O vacancy in a TaN(001)/amorphous HfO2/TaN(001) stack, interface 1, a-HfO2 side, 3.8 Å from the electrode's surface plane, site bonded to 3 Hf, 8.0×10¹³ /cm² / r2SCAN meta-GGA (remark: one site in one model; only its sign was checked against measurements) / electron Schottky barrier shift (positive if the effective work function rises): -0.02 eV
Al3Sc in #221, Cu_Al at the (111) APB, one half-crystal displaced by 1/2[1-10] relative to the other / PBEsol on rescaled r²SCAN geometries (VASP) (remark: not checked against measurements) / ΔE_seg (site adjacent to the fault plane, nearest position, negative = segregation favored): 0.265 eV / minimum segregation energy among sites near the fault, negative if attractive: 0.158 eV
extra Sr atom in organosilicate glass (SiCOH) with one methyl group to each Si, charge q = +1, EF − E_VBM = Eg/2, mean of the per-cell minimum-energy sites / HSE06 on r²SCAN geometries (remark: not checked against measurements; the glass is a bond-switching model) / solution energy relative to a free Sr atom: -1.50 eV
amorphous SiO2 with one OH group to six Si (modelled as Si36O75H6), reaction Si-O + H2O → Si-OH + H-O of one molecule with one Si-O bond, at one 1.61 Å bond picked as typical, with the attacked Si bonded to 4 O, and the leaving O to 2 Si at an angle of 171° to the bond / r²SCAN+rVV10 (remark: not checked against measurements; the glass is a bond-switching model) / E(pre-reaction complex) − E(empty glass) − E(free molecule): -0.46 eV